Simulation summary

amorphous SiO2 of low density, one CH4 molecule, at one cell's bottleneck, in a ring of 8 Si and 8 O atoms, centred 2.62 Å from the nearest atom of the undisturbed glass, closest contact H to O 2.31 Å, at the transition state; r2SCAN+rVV10 (remark: the glass is a bond-switching model); harmonic wavenumber of the guest with the glass held still (13th highest mode) 140 cm-1
ordered Hf₀.₅Zr₀.₅O₂ [Pc], Sc atom occupying a Hf lattice site neighboring an interstitial H atom, polar orthorhombic phase, Hf and Zr in alternate (001) planes, charge +1, C1 symmetry, local vibrational mode: the highest of 3, mainly a stretch of O-H; DFT-r2SCAN; isotope shift of the harmonic wavenumber (D in place of the defect's H) -955.7 cm-1; harmonic H/D wavenumber ratio (D in place of the defect's H) 1.375; isotope shift of the harmonic wavenumber (¹⁸O in place of ¹⁶O at an O 0.98 Å from the defect's H) -11.1 cm-1
pristine W(110), C atom (bonded to 3 H and C; one of 2 alike) of intact adsorbed tricarbonyl(2,3-dimethylbutadiene)ruthenium, adsorbed at a surface density of 0.88 × 10¹⁴ per cm²; RPBE ΔSCF on r2SCAN+rVV10 geometries (remark: not checked against measurements; at best metastable, as a reacted form is lower; a charge-transfer final state, so the main line may lie higher); core-level C 1s binding-energy shift (relative to C bonded to 3 H and C in gaseous Ru(dmbd)(CO)3, after adding the adsorbate-free surface's work function) -1.04 eV
amorphous indium-gallium oxide (3:1 In:Ga), O atom (bonded to 2 In and 1 Ga at 1.92 to 2.11 Å), pristine structure from quench run 1; r2SCAN with semicore states (remark: such values missed their lab check; a learned potential made the glass); quadrupole coupling C_Q of ¹⁷O 6.25 MHz
nickel monoaluminide [Pm3̄m], freestanding 1.07-nm-diameter nanowire oriented along the [111] direction, 38-atom Al₁₉Ni₁₉ repeat unit; DFT-r2SCAN; density of states at the Fermi level 0.366 states/(eV atom)
initially clean m-ZrO₂(1̄11) after O → 2 Cl exchange at 0.8 O sites per nm², reaction O(surface) + Cl2(g) → 2 Cl(surface) + 1/2 O2(g), 1.33 nm² slab cell; RPBE//r2SCAN+rVV10 (remark: not checked against measurements); mean reaction energy (from zero up to this coverage) -0.82 eV
amorphous Si₃₆O₇₅H₆ cell representing SiO₂ with one OH per six silicon atoms, one He atom, at one cell's lowest site, centred 3.2 Å from the nearest atom of the undisturbed glass, closest contacts He to O 3.20 Å and He to O 3.21 Å; r2SCAN+rVV10 (remark: not checked against measurements; the glass is a bond-switching model); solution energy (from the free gas, negative if bound) -0.05 eV; zero-point correction to the solution energy 0.01 eV
P-doped Σ9 (221)[11̄0] symmetric tilt grain boundary of fcc Cu, most open Cu substitutional site, solute coverage 1/0.77 nm⁻²; DFT-r2SCAN (remark: this method missed its lab check); segregation energy from a substitutional site in bulk Cu (negative if bound) -0.35 eV
the gas-phase dissociative ionization e⁻ + Rh(EtCp)(cod) → Rh(cod) + EtCp⁺ + 2 e⁻, cod: 1,5-cyclooctadiene; B2GP-PLYP-D3(BJ)//ωB97X-D3(BJ) (remark: not checked against measurements; a ground state's spin is unsure); thermochemical threshold energy at 0 K 12.16 eV
a-InGaZnO (In:Ga:Zn = 5:1:3), O atom (neighbours In at 2.11 Å (which has 6 O), In at 2.21 Å (6 O), In at 2.37 Å (6 O), In at 2.38 Å (5 O)), pristine, quenched model 2, 1 eV broadening, energies calibrated against the measured ZnO peak; LAK with a full core hole on r2SCAN geometries (remark: such values missed their lab check; a learned potential made the glass); onset of the O K-edge absorption (where the cross-section reaches 0.25 Mb) 531.23 eV; centroid of the O K-edge absorption (over 528 to 548 eV) 537.60 eV; peak energy of the O K-edge absorption (1st of 2 peaks) 532.8 eV; peak energy of the O K-edge absorption (2nd of 2 peaks) 537.6 eV
F replacing O in the Ru(0001) / a-SiO₂ / Ru(0001) stack with 1.1 O atoms per nm² in excess, 2.4 Å from the outermost electrode layer at interface 1, site with 1 Ru + 1 Si nearest neighbours, areal density 10.5×10¹³ cm⁻²; DFT-HSE06 (remark: one site in one model; run without spin; not checked against measurements); formation energy at the electrode's Fermi level (against F2 molecules and O2 molecules) -0.84 eV
Al₂Pd₅Y [I4/mmm], at the r2SCAN equilibrium geometry; r2SCAN + spin-orbit coupling + Boltzmann transport with a constant mean free path (remark: the same calculation in r2SCAN missed its lab check; the mean Hall coefficient's sign depends on the scattering that is assumed; so anisotropic that a polycrystal's value can lie far from the mean); ordinary weak-field Hall coefficient at 295 K (negative if electron-like) (field along a) 0.125 ×10⁻¹⁰ m³/C; ordinary weak-field Hall coefficient at 295 K (negative if electron-like) (field along c) 2.17 ×10⁻¹⁰ m³/C; ordinary weak-field Hall coefficient at 295 K (negative if electron-like) (averaged over directions) 0.805 ×10⁻¹⁰ m³/C
SiN(CH₃)₂ adspecies on the Si termination of NbSi₂(101̄2); RPBE//rev-vdW-DF2 (remark: the same calculation in rev-vdW-DF2 missed its lab check); formation energy (against CH4(g), NH3(g), SiH4(g) and H2(g)) 1.41 eV
the Σ19 (532)[-111] symmetric tilt grain boundary in bcc Nb; LAK + Landauer transport (remark: the same calculation in r2SCAN missed its lab check; may depend on the cell's size); specific resistance 0.615 fΩ m²; mean electron reflection probability 53.3 %; Landauer conductance per area 0.8670 ×10¹⁵ S/m²
O in place of one Si atom 0.5 Å below the Si-terminated tetragonal WSi2(112) surface, O relaxes off the site; rev-vdW-DF2 (remark: this method missed its lab check on pure metals); substitution energy (O taken from gaseous H2O minus H2, Si returned to solid Si) 0.01 eV; segregation energy (from the like site 4.4 Å deep, negative if this site is favored) -3.29 eV
a Si dangling bond (backed by two Si and one O) near the interface of HfO2 on Si(001), 0.6 Å into the Si from interface 2, the lower (001) face of Si against HfO2, total charge +1, reaction: Si-H + H in a bond of the channel → bare Si + H2; r2SCAN + transition-state theory with a kT/h prefactor (remark: one path at one site in one model; the same calculation in HSE06 missed its lab check); log10 of the zero-point-corrected forward rate per second (at 125 °C) 0.7; log10 of the zero-point-corrected forward rate per second (at 400 °C) 5.9; log10 of the zero-point-corrected reverse rate per second (at 125 °C) 4.6; log10 of the zero-point-corrected reverse rate per second (at 400 °C) 8.3
amorphous In-Ga-Zn oxide (In:Ga:Zn = 5:1:6), O atom (neighbours Zn at 2.00 Å (which has 4 O), In at 2.04 Å (4 O), Zn at 2.05 Å (4 O)), defect-free, quenched sample 4, 1 eV broadening, energy scale calibrated to ZnO's measured peak; r2SCAN with a full core hole (remark: such values missed their lab check; a learned potential made the glass); onset of the O K-edge absorption (where the cross-section reaches 0.25 Mb) 530.59 eV; centroid of the O K-edge absorption (over 528 to 548 eV) 538.29 eV; peak energy of the O K-edge absorption (1st of 3 peaks) 534.0 eV; peak energy of the O K-edge absorption (2nd of 3 peaks) 536.1 eV; peak energy of the O K-edge absorption (3rd of 3 peaks) 544.9 eV
rutile stannic oxide [P4₂/mnm], Ni atom occupying a Sn lattice site; DD-RSH-CAM (remark: this method missed its lab check on levels); zero phonon line (hole capture at charge -2) 2.76 eV; relaxation energy (hole capture at charge -2) 0.84 eV; mean phonon energy (hole capture at charge -2) 76 meV; lower bound on the Huang Rhys factor (hole capture at charge -2) 11.0; classical barrier to nonradiative capture (hole capture at charge -2) 1.10 eV; emission peak if radiative (hole capture at charge -2) 1.92 eV
Pt_Ti in TiSi₂(111) (C54 phase, Si-terminated, site depth 1.8 Å), lattice constants ordered a < b < c; RPBE on rescaled rev-vdW-DF2 geometries (remark: the same calculation in rev-vdW-DF2 missed its lab check on pure metals; the clean surface is partly reconstructed); substitution energy (Pt taken from solid Pt, Ti returned to solid Ti) 0.99 eV; segregation energy (from the like site 4.7 Å deep, negative if this site is favored) -0.34 eV
[Ca(C₅H₇O₂)(H₂O)₅]⁺ in aqueous solution, pentagonal bipyramidal, singlet, ligand bound by 2 carbonyl O; ligand, in any protonation state: acetylacetonate; B3LYP-D4/C-PCM with 12 explicit outer waters; mean bond length from Ca to the ligand's carbonyl O 2.377 Å; mean bond length from Ca to water 2.466 Å; number of hydrogen bonds donated to the outer waters 10; number of hydrogen bonds accepted from the outer waters 5
wurtzite gallium(III) nitride, Sc atom occupying a Ga lattice site neighboring a Ga vacancy, at the energy minimum of the migration path; DFT-r2SCAN (remark: a rival form or path lies close; not checked against measurements); lowest principal value of the elastic dipole (positive if it expands the crystal) (charge -3, Fermi level at the valence band top) 8.9 eV; middle principal value of the elastic dipole (positive if it expands the crystal) (charge -3, Fermi level at the valence band top) 12.0 eV; highest principal value of the elastic dipole (positive if it expands the crystal) (charge -3, Fermi level at the valence band top) 12.1 eV
pseudomorphic Mg film on the bare TiC(100) surface; r2SCAN+rVV10; biaxial misfit strain (positive if stretched) (against fcc (100) at the same volume per atom) -3.5 %
WOF₄ + AlCl₃ → WOClF₃ + AlCl₂F (gas-phase ligand exchange); collision-limit rate theory on ωB97M-V//ωB97X-D3(BJ) (remark: not checked against measurements; no saddle was found, and the real rate may be far lower); log10 of an upper bound on the rate constant in cm³ molecule⁻¹ s⁻¹ (100 °C, high-pressure limit) -9.7; log10 of an upper bound on the rate constant in cm³ molecule⁻¹ s⁻¹ (200 °C, high-pressure limit) -9.7; log10 of an upper bound on the rate constant in cm³ molecule⁻¹ s⁻¹ (300 °C, high-pressure limit) -9.6; log10 of an upper bound on the rate constant in cm³ molecule⁻¹ s⁻¹ (400 °C, high-pressure limit) -9.6
loss of H⁺ from [Ru(C₄H₅O₆)(H₂O)₄]²⁺ to form [Ru(C₄H₄O₆)(H₂O)₄]⁺ in aqueous solution, ligand, in any protonation state: L-tartrate; ωB97M-V/SMD//B3LYP-D4 with 12 explicit outer waters (remark: this method missed its lab check; the method's mean absolute error on like measurements is 1.6 log units); pKa at 25 °C -1.4; standard Gibbs energy of reaction at 25 °C -7.8 kJ/mol